Computed values

Task: estimate the rev-vdW-DF2 result for the (100) facet of AlGa3Sc2N6 (C2/m) (13.6-Å-thick slab).
Answer: electron affinity 3.41 eV

Q: What does HSE06 give for the (100) facet of RhSr2BaO5 (Immm) (5.7-Å-thick slab) (remark: doubtful: it includes the strain energy of another functional's geometry)?
A: The specific surface energy is 1.10 J/m^2.

Q: What does PBEsol+DMFT give for a film, in (001) orientation, of Al2MnGe (approximately 8 Å thick, indexed in the unit cell of the ordered structure)?
A: The highest long-lived on-site d-electron moment in the paramagnetic (PM) phase is 0.739 μ_B, the maximum instantaneous local moment of a d shell is 2.040 μ_B and the m*/m_band is 1.960.

Q: What does r²SCAN+SOC give for the (11-20) facet of Bi6AuPd (R-3) (10.5-Å-thick slab)?
A: The WF is 4.07 eV.

Q: What does GAM give for the (11-20) facet of CaSb (P63/mmc) (14.2-Å-thick slab) (remark: doubtful: the k-mesh, or the interpolation on it, may be too coarse)?
A: The specific surface energy is 0.47 J/m^2.

Task: estimate the GW (G0W0@r²SCAN) result for a (11-20) film of Sr2AsI (about 9 Å thick (on the ordered crystal's own axes)).
Answer: theoretical bandgap 2.44 eV

Q: What does LDA give for ScYS3 (Cmcm)?
A: The formation enthalpy is -2.22 eV/atom.

Q: What does PBEsol give for the (110) facet of AgZr2Hf (P4/mmm) (4.4-Å-thick slab)?
A: The near-Fermi-level density of states (DOS, window half-width ≈ 0.2 eV) is 1.219 states/eV per atom.

Task: estimate the PBEsol result for In4BaSb2 (C2/m).
Answer: shortest nearest-neighbor distance 2.834 angstrom

Q: What does PBEsol give for ZnHgBe2Se4 (Cm)?
A: The volume per atom is 20.9 A^3/atom.

Task: estimate the LDA result for Hg(Ag) in AgCN4H4 (P-1) (on 1 of 4 sublattice sites) (remark: doubtful: it includes the strain energy of another functional's geometry).
Answer: ΔE_sub 0.78 eV

Task: estimate the PBEsol result for the (010) facet of Si2GeSn (Fmm2) (slab thickness 19.4 Å, H-passivated).
Answer: surface formation energy with respect to the bulk and H2 molecules 0.293 J/m^2

Task: estimate the r2SCAN result for the (110) facet of Ga2IrZr (Cmcm) (7.7-Å-thick slab).
Answer: avg. NN distance r_NN 2.532 angstrom, slab thickness between the outermost nuclei 6.375 angstrom and shortest nearest-neighbor distance 2.508 angstrom

Task: estimate the HSE06+D3(BJ) result for an isolated sheet of TiSTe (R-3m) (3 ML) (remark: doubtful).
Answer: WF 4.55 eV

Task: estimate the optB88-vdW result for Bi3Sb3S4Te5 (P1).
Answer: theoretical max. energy gap near E_F 0.464 eV and theoretical E_gap (HOMO-LUMO) 0.464 eV

Task: estimate the r²SCAN+D3(BJ) result for Zn5Au (P21/m).
Answer: theoretical bandgap 0.00 eV